Q: What does B3LYP-D4/C-PCM give for IM3 in the aqueous-phase attack of H₃PO₄ on the Zr-O bond of Zr(OH)₃-OZr(OH)₃ (ZrO₂ cluster model) (2 further explicit waters, etchant at 1 mol/L, a path on which the metal first binds the new group; at this point: with the bond whole and a new group other than water on the metal)?
A: The Zr-O distance (bond to the leaving group) is 2.171 Å.